Computed values

compound & case & theory & remark & result \\
\hline
an O vacancy with added NH near the interface of amorphous HfO2 on amorphous SiO2 & 1.2 Å into the amorphous HfO2 from interface 1 & TASK & one site in one model; a metastable level in HSE06; the passivant doesn't stay bonded at the defect; includes a wider rearrangement of the stack; its depth differs with its charge; the same calculation in HSE06 missed its lab check & ε(+2/+1) − E$_{VBM}$, a-HfO$_2$ 0.92 eV \\
oxygen vacancy (V_O) close to the interface between amorphous HfO$_2$ and amorphous Al$_2$O$_3$ & at a depth of 1.9 Å in amorphous Al$_2$O$_3$ from interface 1, 3-fold coordinated by Al & r2SCAN meta-GGA & one site in one model; not converged with the cell's size; a lower structure may be missing; the same calculation in HSE06 missed its lab check & ε(+2/0) − E$_{VBM}$, a-HfO$_2$ 3.12 eV \\